Calculated properties

Calculations on a neutral native bismuth interstitial in CsRbCa2Bi2 (space group P4mm) (24-atom cell, from the pure elements) with LDA (remark: doubtful: it includes the strain energy of another functional's geometry) yield an E_f of 0.78 eV. Calculations on the (010) surface plane of SrCa2Te3 (space group Immm) (12.8 Å film) with GGA-PBEsol yield a computed E_gap of 1.62 eV. With SevenNet-0 (machine-learned potential), we obtain for PbS2 (space group Pa-3) a mean atomic volume of 28.3 Å³/atom. With HSE, we obtain for Au6Si (space group P4/mmm) a N(E) within ~0.4 eV of EF of 0.271 states/eV per atom. Calculations on a neutral missing potassium atom (site 2 of 2) in Fischer's salt (K3CoN6O12) (44-atom cell, from the pure elements) with GGA-PBEsol yield an E_f of 4.72 eV. With r²SCAN, we obtain for Ni9Al2Ge (space group P4/mmm) a N(E) within ~0.4 eV of EF of 0.594 states/eV per atom, a spin polarization ratio near the Fermi energy of -45.58 % and a max. atomic spin moment ms of 0.361 μ_B. With r²SCAN+SOC, we obtain for the (10-10) surface plane of RuRh (space group P-3m1) (9.3 Å film) a N(E) within ~0.2 eV of EF of 1.338 states/eV per atom. With r²SCAN, we obtain for the (11-20) surface plane of Cd3HgS2Se2 (space group R3m) (4.2 Å film) an ionisation energy of 5.96 eV. With vdW-DF2, we obtain for Al2PSb (space group Pmn21) a K0 of 54 GPa. Calculations on Ta3Zn2N (space group P4132) with SevenNet-0 (machine-learned potential) yield a Voigt–Reuss–Hill shear modulus of 71.27 GPa, a VRH-averaged elastic modulus E of 192.8 GPa, an elastic stiffness c11 of 287.6 GPa, an elastic stiffness c12 of 182.2 GPa, an elastic stiffness c44 of 87.23 GPa and a Poisson's ratio (Hill) of 0.352. With HSE, we obtain for the (100) surface of SrRuSi2 (space group P21/m) (9.0 Å film) a computed E_gap of 0.00 eV. With HSE, we obtain for a neutral gold-on-magnesium antisite defect in MgAu2O4 (space group C2/c) (28-atom cell, from the pure elements) an E_f of 6.62 eV.